Simulation summary

[r2SCAN] β-NiAl: E_f = -0.68 eV per atom; vs experiment: formation enthalpy = -118.4 kJ/mol
[r2SCAN] LaMnSiF (space group P4/nbm): E_f = -1.91 eV per atom
[r2SCAN] tetragonal Ba₂AlF₇ (space group P4₂/m, No. 84): E_f = -4.09 eV per atom
[r2SCANh] tetragonal Be₂CoS₃ (space group I-4m2, No. 119): E_f = -1.05 eV per atom
[LDA] tetragonal ZnTh(BO₃)₂ (space group P-42₁m, No. 113): E_f = -2.91 eV per atom
[r2SCAN] tetragonal ThFe₂Ge₂ (space group I4/mmm, No. 139): E_f = -0.42 eV per atom
[r2SCAN] tetragonal BaSr₂GaO₄F (space group I4/mcm, No. 140): E_f = -3.05 eV per atom
[r2SCAN] tetragonal Mn₄Ru₂PbTe₂ (space group I4/mmm, No. 139): E_f = -0.18 eV per atom
[r2SCAN] tetragonal CuNi₃O₄ (space group P4/nmm, No. 129): E_f = -1.01 eV per atom
[r2SCAN] tetragonal Mn₇Co₆Al₇ (space group P4/mmm, No. 123): E_f = -0.34 eV per atom
[r2SCAN] CaYMn2Si2 (space group P4mm): E_f = -0.56 eV per atom
[r2SCAN] tetragonal BaCaSiO₄ (space group I-4, No. 82): E_f = -3.07 eV per atom
[r2SCAN] rhombohedral Ca₂NBr (space group R-3m, No. 166): E_f = -1.65 eV per atom
[r2SCAN] tetragonal BaSr₂AlO₄F (space group I4/mcm, No. 140): E_f = -3.36 eV per atom
[r2SCAN+U] rhombohedral CsMnCl₃ (space group R-3m, No. 166): E_f = -1.96 eV per atom; vs experiment: formation enthalpy = -228.8 kcal/mol (CsMnCl3-I, rhombohedral, 298 K, solution calorimetry)
[r2SCAN] trigonal Mn₇NiSn (space group P3m1, No. 156): E_f = -0.05 eV per atom
[r2SCAN] tetragonal BaFe₂As₂ (space group I4/mmm, No. 139): E_f = -0.68 eV per atom
[r2SCAN] tetragonal MnNiZn (space group P-4m2, No. 115): E_f = -0.20 eV per atom
[r2SCAN] NdMnSi (space group P4/nmm): E_f = -0.62 eV per atom
[r2SCAN] rhombohedral Be₄Co₃S₇ (space group R3m, No. 160): E_f = -0.88 eV per atom